Calculated properties

rhombohedral Ta-Mo compound Ta$_{2}$Mo$_{5}$ in #166, (0001) slab, 19.3 Å thick film by r²SCAN => mean distance to the nearest neighbour 2.667 Å, distance between the film's outermost nuclei 17.94 Å, shortest distance between two atoms 2.491 Å
U2Ru2Sn in P4/mbm, (100) surface, 7.5 Å film by r²SCAN => work function 3.20 eV
orthorhombic In$_{4}$GaN$_{5}$ (indium gallium nitride) in #44, neutral interstitial In, 30-atom cell, μ$_{i}$ = μ$_{i}$(pure element) by GAM (remark: doubtful: it includes the strain energy of another functional's geometry) => formation energy 7.29 eV
orthorhombic silica in #58 by PBE0 => computed widest gap near the Fermi level 8.148 eV, computed gap between filled and empty levels 8.148 eV [lab value: SiO2 (phase not stated): band gap 8.8 eV (approximate value)]
monoclinic NbHf$_{4}$C$_{2}$N$_{3}$ in #8, (010) slab, 4.5 Å thick film by r2SCAN+D3(BJ) => computed band gap 0.00 eV
GaAl2P3 in Pmm2 by HSE06 => computed widest gap near the Fermi level 2.279 eV, computed gap between filled and empty levels 2.279 eV
tetragonal AgAu$_{2}$VSe$_{4}$ (silver gold vanadium selenide) in #111 by r²SCAN => formation energy -0.32 eV/atom
delta-Ni$_{2}$Al$_{3}$ by r2SCAN+rVV10 => computed band gap 0.00 eV
rhombohedral Nb$_{3}$VTe$_{8}$ (niobium vanadium telluride) in #166, ultrathin sheet, 3-layer slab by r2SCAN+D3(BJ) (remark: not the ground state) => magnetic moment 0.23 μB/atom
hexagonal Sc$_{3}$Ti$_{3}$FeSb$_{2}$ (scandium titanium iron antimonide) in #189 by TPSS => density of states within about 0.4 eV of the Fermi level 1.031 states/eV per atom, spin polarisation near the Fermi level 7.16 %, largest spin moment on one atom 1.308 μB
V5Co in Cmmm by PET-OMat-S (machine-learned potential) => lowest optical phonon at the zone centre (negative if imaginary) 145.5 cm⁻¹
orthorhombic Ca-Ir-Pt-Sn compound Ca$_{2}$IrPtSn$_{4}$ in #38 by HISS+SOC => density of states within about 0.4 eV of the Fermi level 0.231 states/eV per atom
tetragonal Nb$_{4}$VGe$_{3}$ (niobium vanadium germanide) in #140, (100) slab, 10.0 Å thick film by PBEsol => density of states within about 0.2 eV of the Fermi level 0.835 states/eV per atom
Mg3Y3IrZn2 in P-62m, (10-10) surface, 18.5 Å film by PET-MAD-S 1.6 (machine-learned potential) => surface energy 1.18 J/m2
cubic Ca-La-In-Ga compound CaLaInGa in #216, (110) slab, 5.3 Å thick film by r²SCAN => density of states within about 0.2 eV of the Fermi level 1.105 states/eV per atom
cubic Au-Al compound Au$_{4}$Al in #198, (001) slab, 6.9 Å thick film by r²SCAN => computed band gap 0.00 eV [lab value: bulk Au4Al (P213): band gap 0 eV (a metal, no gap)]